DFT results

DFT (r2SCAN) gives monoclinic Ca-Ni-Pd-Zn compound Ca4NiPd3Zn2 (C2) a DOS within ~0.2 eV of E_F of 0.413 states/eV per atom, an arithmetic mean of the Voigt and Reuss shear moduli of 28.20 GPa, a Hill Young's modulus E_H of 74.31 GPa, a Poisson's ratio (Voigt–Reuss–Hill average) of 0.318, a polycrystalline P-wave velocity of 4.428 km s⁻¹ and a transverse wave speed c_T in a polycrystalline solid of 2.290 km s⁻¹.
DFT (LDA) gives Cr6N (P-31m) a DOS within ~0.2 eV of E_F of 1.116 states/eV per atom.
TASK predicts that PtP (R-3m) (-1.5% biaxial strain in the (0001) plane) has a DOS within ~0.2 eV of E_F of 0.499 states/eV per atom and an average v_F of 6.421 10⁵ m/s.
DFT (PBEsol) predicts that Ti3Co2NiSi3 (P3m1) (on the lattice of Hf3Co2NiSi3) has a DOS within ~0.2 eV of E_F of 0.513 states/eV per atom.
hybrid DFT (HSE06) predicts that monoclinic VSn2S4Se2 (C2/m) (at the lattice parameters of TaSn2S4Se2) has a DOS within ~0.2 eV of E_F of 0.208 states/eV per atom, a spin polarisation near the Fermi level of 79.11 % and a largest local spin magnetic moment μ_spin of 1.747 μ_B.
M06-SX gives trigonal Co-Ag-Cu-Al compound CoAgCuAl5 (P3m1) a DOS within ~0.2 eV of E_F of 0.202 states/eV per atom.
mTASK predicts that hexagonal Ni-Ru compound NiRu7 (P-6m2) ((10-10) biaxial strain, ε = -1.5%) has a DOS within ~0.2 eV of E_F of 1.014 states/eV per atom.
DFT (r2SCAN) predicts that monoclinic Zr2Ti2B3 (zirconium titanium boride) (C2/m) (at the lattice parameters of Zr2Ti2C3) has a DOS within ~0.2 eV of E_F of 0.696 states/eV per atom.
DFT (LDA) predicts that tetragonal Ti-Mo compound Ti5Mo3 (P4/mmm) (uniaxial strain ε = -2.25% along [001]) has a DOS within ~0.2 eV of E_F of 1.516 states/eV per atom, an E_strain of 2.940 meV atom⁻¹ and a uniaxial stress (tension positive) of -2.706 GPa.
PBEsol+D3(BJ) predicts that cubic AsS (arsenic(II) sulfide) (F-43m) has a DOS within ~0.2 eV of E_F of 0.608 states/eV per atom and an average v_F of 7.170 10⁵ m/s.
DFT (r2SCAN) gives PtPd3Ge2 (P-6m2) a DOS within ~0.2 eV of E_F of 0.448 states/eV per atom.
r2SCAN+SOC predicts that orthorhombic Hf2BAs (Cmcm) has a DOS within ~0.2 eV of E_F of 0.323 states/eV per atom.
optB86b-vdW predicts that Cr2MoVN4 (P-6m2) (-2.25% biaxial strain in the (0001) plane) has a DOS within ~0.2 eV of E_F of 0.491 states/eV per atom.
DFT (r2SCAN) predicts that V5Ru2Fe (I4/mmm) (+1% uniaxial strain along [001]) has a DOS within ~0.2 eV of E_F of 0.728 states/eV per atom, an E_strain of 1.397 meV atom⁻¹ and a uniaxial stress (tension positive) of 3.759 GPa.
TPSS predicts that TiRuRhAl (F-43m) (-1.2% biaxial strain in the (110) plane) has a DOS within ~0.2 eV of E_F of 0.058 states/eV per atom.
OFR2 gives monoclinic CoCr2Se4 (cobalt chromium selenide) (C2/m) ((001) biaxial strain, ε = -1.5%) a DOS within ~0.2 eV of E_F of 0.289 states/eV per atom, a spin polarisation near the Fermi level of 95.08 % and a largest local spin magnetic moment μ_spin of 2.999 μ_B.
optB88-vdW gives trigonal ordered Sr0.25Ca0.75Cu (P3m1) a DOS within ~0.2 eV of E_F of 0.556 states/eV per atom.
SOGGA gives tetragonal Sc4BiS3 (scandium bismuth sulfide) (I4/mmm) a DOS within ~0.2 eV of E_F of 0.495 states/eV per atom.
hybrid DFT (HSE06) predicts that rhombohedral Zr2Au2C (zirconium gold carbide) (R-3m) (at the lattice parameters of Ti2Au2C) has a DOS within ~0.2 eV of E_F of 0.318 states/eV per atom, an arithmetic mean of the Voigt and Reuss shear moduli of 93.97 GPa, a Hill Young's modulus E_H of 252.9 GPa, a C11 of 361.1 GPa, a C12 of 187.4 GPa and a C13 of 230.7 GPa.
DFT (r2SCAN) predicts that tetragonal Y4Rh2Co2BC (I4/mmm) (uniaxial strain ε = -0.5% along [001]) has a DOS within ~0.2 eV of E_F of 0.353 states/eV per atom, a spin polarisation near the Fermi level of -14.71 % and a largest local spin magnetic moment μ_spin of 0.997 μ_B.
rev-vdW-DF2 predicts that Ga4BN4As (R3m) (at 1 GPa) has a DOS within ~0.2 eV of E_F of 0.133 states/eV per atom.
DFT (PBEsol) gives monoclinic Zr2Nb2Ge3 (zirconium niobium germanide) (C2/m) a DOS within ~0.2 eV of E_F of 0.436 states/eV per atom.
DFT (r2SCAN) gives orthorhombic Pt-Ni-Zn compound PtNi4Zn (Cmmm) (magnetic ordering: ferromagnetic) a DOS within ~0.2 eV of E_F of 0.940 states/eV per atom, a spin polarisation near the Fermi level of -61.69 % and a largest local spin magnetic moment μ_spin of 0.645 μ_B.
TM predicts that In4NPAs2 (P3m1) (at 2 GPa) has a DOS within ~0.2 eV of E_F of 0.098 states/eV per atom.